Calculated properties

Calculations on an O atom (bonded to 3 Ga; 3.45 Å from the defect) (the higher in coupling of 2 such) at an O vacancy holding one H (charge -1; as H on metal; the missing O was bonded to 4 Ga; nearest metals Ga at 1.2 Å, Ga at 1.5 Å, Ga at 3.2 Å, Ga at 3.4 Å and Ga at 3.4 Å) in amorphous form of Ga2O3 with r2SCAN (remark: such values missed their lab check; a learned potential made the glass; metals trap two of the electrons, and in HSE06 such forms are almost never as stable as charge +1) yield a ¹⁷O quadrupolar coupling constant C_Q of 4.86 MHz and an electric-field-gradient (EFG) asymmetry η of 0.52.

Calculations on wurtzite-type GaN with zinc substituted on 4.17% and titanium on 4.17% of the cation sites (stress-free, one quasi-random Ga44Zn2Ti2N48 cell, single domain) with PBEsol (remark: not checked against measurements) yield a stiffness coefficient C11 of 331 GPa, a stiffness coefficient C12 of 130 GPa, a stiffness coefficient C13 of 98 GPa, a stiffness coefficient C33 of 362 GPa and a stiffness coefficient C44 of 87 GPa.

With ωB97X-D3(BJ), we obtain for gaseous InH3(AsH3)⁺ (doublet, in loosely held pieces, cation of: (arsine)trihydridoindium) a vibrational zero-point energy of 1.156 eV, a lowest harmonic vibrational frequency of 47 cm⁻¹ and a harmonic wavenumber of the highest-frequency mode of 4282 cm⁻¹.

With r2SCAN, we obtain for an H atom (neighbours In at 2.28 Å (which has 5 O); nearest O at 1.90 and 2.48 Å) with the most spin in its sphere at an O vacancy holding two H (charge +1; as two H on metals; the missing O was bonded to 2 In and 1 Ga; nearest metals Ga at 1.7 Å, In at 2.0 Å, In at 2.4 Å, Ga at 3.3 Å and Zn at 3.9 Å) in reduced-density amorphous InGaZnO4 (ρ = 4.75 g cm⁻³) (remark: a learned potential made the glass; the structure isn't a minimum in HSE06; this form is never the stable one in HSE06) a ¹H Fermi contact hyperfine coupling of 1088 MHz, a principal value of A(¹H) with the smallest magnitude of 1082 MHz, a ¹H hyperfine coupling tensor principal component (intermediate in magnitude) of 1089 MHz and a largest-magnitude principal value of the ¹H hyperfine tensor of 1092 MHz.

With TASK, we obtain for O vacancy near the amorphous Al2O3/amorphous InGaZn4O7 interface (1.0 Å into the amorphous InGaZn4O7 from interface 1, at a site bonded to 1 Al + 2 Ga + 1 Zn) (remark: one site in one model; shallow levels aren't counted; a lower structure may be missing) a stable defect charge at EF − EV = 0, with EV that of a-InGaZn4O7 of 2 e and a most stable charge state when EF lies at the CBM of a-InGaZn4O7 of 0.00 e.

With LAK on r2SCAN geometries, we obtain for an O atom (neighbours Ga at 1.89 Å (which has 3 O), Ga at 1.90 Å (5 O), Ga at 2.09 Å (5 O), Zn at 2.23 Å (5 O); 3.09 Å from the defect) at an O vacancy (charge +1; the missing O was bonded to 2 Ga and 1 Zn; nearest metals Ga at 1.7 Å, Zn at 2.0 Å, Ga at 2.6 Å, Zn at 3.4 Å and Ga at 3.5 Å) in amorphous In-Ga-Zn oxide (In:Ga:Zn = 1:2:1) (remark: a learned potential made the glass; this form is never the stable one in HSE06) a s-orbital spin population in the atom's PAW sphere of 0.007 electrons and a p-projected spin density integrated over the atomic PAW sphere of 0.049 electrons.

Calculations on N-site In substitutional in a freestanding hexagonal BN sheet with HSE06 (remark: not checked against measurements) yield a formation energy when neutral (from solid In and N2 gas) of 8.70 eV.

Calculations on PH3 adsorbed on a-SiO2 with an OH site density of 4.1 sites/nm² (1.45 nm² cell) with transition-state theory on HSE06-D3(BJ)//r2SCAN+rVV10 (remark: not checked against measurements; one patch of a glass that a learned potential made; the slab has a lower form) yield an activation energy for molecular desorption from the Arrhenius equation at 250 °C of 0.44 eV, a base-10 logarithm of the rate constant for desorption of the intact molecule in s⁻¹ at 150 °C of 9.5, a base-10 logarithm of the rate constant for desorption of the intact molecule in s⁻¹ at 250 °C of 10.5, a base-10 logarithm of the rate constant for desorption of the intact molecule in s⁻¹ at 350 °C of 11.2 and a base-10 logarithm of the rate constant for desorption of the intact molecule in s⁻¹ at 450 °C of 11.6.

With r2SCAN, we obtain for an SnS-type monolayer of SnS (relaxed from a polar start) (remark: not checked against measurements) a valence band maximum with respect to the top-surface vacuum level of -5.013 eV and a conduction band minimum relative to the top vacuum level of -3.099 eV.

With r2SCAN+rVV10//rev-vdW-DF2, we obtain for cyclo[CCCH2CH2CCHCH2CH2]* + O* → cyclo[CCCH2CH2CHCCH2CH]* + OH* on Ir(211) (remark: not checked against measurements) a reaction energy E_rxn, non-interacting separate adsorbates of -0.02 eV.

Calculations on the reaction Hf(N(CH3)2)2* → Hf(N(CH3)2)* + N(CH3)2* on Si-terminated HfSi(210) (axes b < c < a) with rev-vdW-DF2 (remark: this method missed its lab check; the saddle has no imaginary mode on a rigid slab) yield an Ea from the adsorbed reactant of 1.49 eV.

Calculations on a zinc-on-zirconium substitution in zircon-type ZrSiO4 with HSE06 (remark: a further charge may be stable) yield a most positive thermodynamically stable charge state of 0.00 e and a lowest stable charge state of -2 e.

With r2SCAN, we obtain for an extra Ag atom in hydrogenated amorphous silicon, with 10% H (charge 0, mean over cells' lowest sites) (remark: a learned potential made the glass; charge or spin leaves the guest in some cells) a net spin magnetization of 1 μB.

With transition-state theory on r2SCAN+rVV10, we obtain for the reaction [C6H15O3Si]* + RuCp2 → C5H5* + [C6H15O3Si]Ru(C5H5)* (RuCp2 = bis(cyclopentadienyl)ruthenium) at a full inhibitor layer of trimethoxy(propyl)silane (bound by Si(nPr)(OMe)3 → SiC6H15O3* + ½ H2; 1.9 per nm²) on Ru (0001), bare (1.57 nm² cell, gas at 10 Pa) (remark: not checked against measurements; a structure isn't fully relaxed; from a constrained structure, not a true saddle; with estimated vibrations) a log10 of the prefactor of the reaction from the adsorbed state in s⁻¹ at 250 °C of 12.1 and a common logarithm of the forward reaction rate coefficient (per second, from the adsorbed state) at 250 °C of -30.8.

Calculations on wurtzite GaN with compensating vacancies on 2.08% of the cation sites and compensating vacancies on 2.08% of the N sites (stress-free, Ga47N47 cell, single domain) with LDA (remark: not checked against measurements; the gap is narrow, which makes responses unsure) yield a d33 piezoelectric coefficient of 3.0 pm/V, a d31 piezoelectric coefficient of -1.7 pm/V, a d15 piezoelectric coefficient of -3.8 pm/V and a thin-film piezoelectric coefficient d33,f along c, substrate-clamped of 2.09 pm/V.

With BEEF-vdW on rescaled rev-vdW-DF2 geometries, we obtain for F in place of one Cu atom 3.6 Å below the Cu(100) surface (remark: the same calculation in rev-vdW-DF2 missed its lab check on pure metals) a formation energy of substitutional F on the Cu site relative to HF(g) − 1/2 H2(g) and Cu(s) of 1.76 eV and a segregation energy ΔE_seg referenced to a like site 5.4 Å beneath the surface (negative values favour this site) of 0.06 eV.